aqueous cleavage of the Si-N bond of Si(NH2)3-NH2 (a cluster model of silicon nitride) by water (helped by acetic acid), 3 added explicit waters, c(etchant) = 1 mol/L, along the associative path | LC-ωPBE-D3(BJ)/SMD//B3LYP-D4 (remark: this method missed its lab check; the change with temperature is unreliable; ωB97M-V's Si-N barriers are far below those from measured etch rates) | lg(k/s⁻¹) per bond from Eyring theory at 80 °C and c(etchant) = 1 mol/L 6.5
the aqueous cleavage of the Si-O bond of Si(OH)2F-OSiH3 (a cluster model of SiO2) by F⁻ with NH4⁺, 3 further explicit waters, etchant at 1 mol/L, its parts already together, associative path | ωB97M-V/C-PCM//B3LYP-D4 (remark: this method missed its lab check; the change with temperature is unreliable) | log10 of the Eyring rate constant per bond (s⁻¹) at 80 °C and 1 M preassociated etchant 2.7
aqueous cleavage of the Si-O bond of Si(OH)-O at a corner of the cage Si4O6, whose other corners bear H (a cluster model of SiO2) by OH⁻, 3 added explicit waters, c(etchant) = 1 mol/L, along the associative path | PBE0-D3(BJ)/SMD//B3LYP-D4 (remark: this method missed its lab check; the change with temperature is unreliable) | lg(k/s⁻¹) per bond from Eyring theory at 80 °C and c(etchant) = 1 mol/L 3.1
aqueous cleavage of the Si-Si bond of SiH(OH)-SiH2 in the ring SiH(OH)(SiH2)3 (a cluster model of amorphous silicon) by HF2⁻, 3 added explicit waters, c(etchant) = 1 mol/L, along the associative path | PBE0-D3(BJ)/SMD//B3LYP-D4 (remark: this method missed its lab check; the change with temperature is unreliable) | lg(k/s⁻¹) per bond from Eyring theory at 80 °C and c(etchant) = 1 mol/L 3.8
native-oxide Si-H bond rupture by HCl in aqueous media (Si(OSiH3)3-H cluster model of the oxide on silicon), 3 additional explicit water molecules, 1 M preassociated etchant, direct pathway without adduct formation | r²SCAN-D4/SMD//B3LYP-D4 (remark: this method missed its lab check; the change with temperature is unreliable) | log10 of the Eyring rate constant per bond (s⁻¹) at 80 °C and 1 M preassociated etchant -6.7
Ge-Si bond oxidation in an aqueous medium with HO2⁻ as the oxidant (SiGe represented by a Ge(SiH3)3-SiH3 cluster), 3 extra explicit H2O, [etchant] = 1 M, multistep oxidation pathway | PBE0-D3(BJ)/SMD//B3LYP-D4 (remark: this method missed its lab check; the change with temperature is unreliable; the vibrations don't confirm a saddle; a lower path may exist; ωB97M-V's barriers for Ge and SiGe are far above those from measured etch rates) | lg(k/s⁻¹) per bond from Eyring theory at 80 °C and c(etchant) = 1 mol/L 5.8
the aqueous cleavage of the Si-Si bond of SiH2(OH)-Si(OH)3 (a cluster model of silicon) by HF2⁻, 3 further explicit waters, etchant at 1 mol/L, associative path | DLPNO-CCSD(T)/CBS//B3LYP-D4 plus ωB97M-V/SMD solvation (remark: this method missed its lab check; the change with temperature is unreliable; B3LYP-D4 and ωB97M-V disagree, so the saddle may be misplaced) | lg(k/s⁻¹) per bond from Eyring theory at 80 °C and c(etchant) = 1 mol/L -2.1
the aqueous cleavage of the Si-O bond of Si(OH)3-OSi(OH)3 (a cluster model of SiO2) by acid hydrolysis with H3O⁺, no further explicit waters, etchant at 1 mol/L, associative path | r²SCAN-D4/SMD//B3LYP-D4 (remark: this method missed its lab check; the change with temperature is unreliable; with so few waters the separated reactants lie too high, so the etchant seems too reactive) | lg(k/s⁻¹) per bond from Eyring theory at 80 °C and c(etchant) = 1 mol/L -1.2 | lg(k/s⁻¹) per bond from Eyring theory at 160 °C and c(etchant) = 1 mol/L 1.6
hydrolytic cleavage of the Si–H bond in Si(OH)3-H in liquid water, 3 additional explicit water molecules, pure water, associative mechanism | PBE0-D3(BJ)/SMD//B3LYP-D4 (remark: this method missed its lab check; the change with temperature is unreliable) | log10 of the pseudo-first-order Eyring rate constant per bond in s⁻¹ at 80 °C in pure water -2.5 | log10 of the pseudo-first-order Eyring rate constant per bond in s⁻¹ at 160 °C in pure water -1.3
aqueous cleavage of the Si-Ge bond of Si(OSiH3)3-GeH3 (a cluster model of SiGe under its native oxide) by F⁻, 3 added explicit waters, c(etchant) = 1 mol/L, along the associative path | ωB97M-V/C-PCM//B3LYP-D4 (remark: this method missed its lab check; the change with temperature is unreliable; rough, as its top isn't a saddle; ωB97M-V's barriers for Ge and SiGe are far above those from measured etch rates) | lg(k/s⁻¹) per bond from Eyring theory at 80 °C and c(etchant) = 1 mol/L 3.7
the aqueous cleavage of the Si-Si bond of Si(OH)F-Si on an edge of a ten-atom cage cut from silicon and capped with H, as on a (100) face (a cluster model of silicon) by OH⁻, 3 further explicit waters, etchant at 1 mol/L, associative path | ωB97M-V/C-PCM//B3LYP-D4 (remark: this method missed its lab check; the change with temperature is unreliable) | lg(k/s⁻¹) per bond from Eyring theory at 80 °C and c(etchant) = 1 mol/L 4.7
HF-aided breaking of the Si-F bond of Si(OH)F2-F by H2O under aqueous conditions, 3 added explicit waters, c(etchant) = 1 mol/L, along the associative path | LC-ωPBE-D3(BJ)/SMD//B3LYP-D4 (remark: this method missed its lab check; the change with temperature is unreliable) | lg(k/s⁻¹) per bond from Eyring theory at 80 °C and c(etchant) = 1 mol/L 3.5